amorphous HfO2 bearing 6.7 OH groups per square nanometer, surface O atom (bonded to 2 Hf, and to Hf of the adsorbate; 2.2 Å below the adsorbate-free surface's top heavy atom) beside the adsorbed product of the step O-H* + O-Hf(NMe2)3* → (O)2Hf(NMe2)2* + HNMe2 (earlier: Hf(NMe2)4 binds at O-H and loses NMe2 as HNMe2), at a coverage of 0.84/nm² by PBEsol ΔSCF on r2SCAN+rVV10 geometries (remark: its lab check passed, but had no case like this; one small patch, and a learned potential made the glass; the product may have lower forms) -> binding energy E_b of the oxygen 1s level with respect to the vacuum level of the surface without adsorbates (calibrated to one measured line) 534.38 eV, O 1s chemical shift referenced to the substrate's own O 1s line -0.13 eV
α-quartz SiO2(0001) with a geminal silanol density of 9.7 nm⁻², surface O atom (bonded to H and Si, and to Si of the adsorbate; donating an H bond to O; 0.1 Å below the adsorbate-free surface's top heavy atom) beside intact adsorbed SiH2, at a coverage of 0.70/nm² by PBEsol ΔSCF on r2SCAN+rVV10 geometries (remark: its lab check passed, but had no case like this) -> binding energy E_b of the oxygen 1s level with respect to the vacuum level of the surface without adsorbates (calibrated to one measured line) 539.04 eV, O 1s chemical shift referenced to the substrate's own O 1s line 1.06 eV
OH-terminated m-ZrO2(-111) (4.5 bridging OH nm⁻²), surface O atom (bonded to 3 Zr, and to Mo of the adsorbate; 0.7 Å below the adsorbate-free surface's top heavy atom) beside intact adsorbed MoOCl4, at a coverage of 0.75/nm² by PBEsol ΔSCF on r2SCAN+rVV10 geometries (remark: its lab check passed, but had no case like this; a bond of the surface opens) -> binding energy E_b of the oxygen 1s level with respect to the vacuum level of the surface without adsorbates (calibrated to one measured line) 535.21 eV, O 1s chemical shift referenced to the substrate's own O 1s line 0.38 eV
amorphous Al2O3 bearing 7.2 OH groups per square nanometer, O atom (bonded to C and Si; one of 2 alike) of intact adsorbed (3-aminopropyl)triethoxysilane, at a coverage of 0.45/nm² by HSE06 ΔSCF on r2SCAN+rVV10 geometries (remark: its lab check passed, but had no case like this; one small patch, and a learned potential made the glass; the surface is metastable, as it has a lower form) -> binding energy E_b of the oxygen 1s level with respect to the vacuum level of the surface without adsorbates (calibrated to one measured line) 537.29 eV, O 1s chemical shift referenced to the substrate's own O 1s line 1.30 eV